[r2SCAN+rVV10 shifted to the HSE06 gap] C₁₁H₁₂O₄ (Cc, monoclinic): index of refraction at 589 nm for light polarized 28° from the c-axis = 1.57, refractive index nb at 589 nm = 1.82, n (λ = 589 nm, E at 41° to a) = 1.87
[r2SCAN+rVV10 shifted to the HSE06 gap] C₁₆H₁₀N₄O₈Zn₂ (P2₁/c, monoclinic): n (λ = 589 nm, E at 32° to a) = 1.53, refractive index nb at 589 nm = 1.89, index of refraction at 589 nm for light polarized 45° from the c-axis = 2.05
[r2SCAN shifted to the HSE06 gap] MgZr(BO3)2 (R-3): n⊥c (λ = 589 nm) = 1.84, refractive index for 589 nm light polarised parallel to the c-axis = 1.78
[r2SCAN shifted to the HSE06 gap] Ho₃NSe₃ (C2/c, monoclinic): refractive index nb at 589 nm = 2.70, n (λ = 589 nm, E at 49° to a) = 2.75, index of refraction at 589 nm for light polarized 26° from the c-axis = 2.78
[r2SCAN shifted to the HSE06 gap] Gd₃CuSnS₇ (P6₃, hexagonal): n⊥c (λ = 589 nm) = 2.82, refractive index for 589 nm light polarised parallel to the c-axis = 2.77
[r2SCAN shifted to the HSE06 gap] CuAsO₂ (C2, monoclinic): refractive index nb at 589 nm = 2.05, refractive index for 589 nm light polarised parallel to the c-axis = 2.19, refractive index at 589 nm normal to the bc plane = 2.31
[r2SCAN+U shifted to the HSE06 gap] FeOF (iron oxyfluoride) (P2₁, monoclinic): index of refraction along a at a wavelength of 589 nm = 2.04, refractive index nb at 589 nm = 2.11, refractive index for 589 nm light polarised parallel to the c-axis = 2.13
[r2SCAN+rVV10 shifted to the HSE06 gap] SrPb₂GeTe₄ (P2/m, monoclinic): index of refraction at 589 nm for light polarized 26° from the c-axis = 5.34, n (λ = 589 nm, E at 45° to a) = 5.96, refractive index nb at 589 nm = 6.12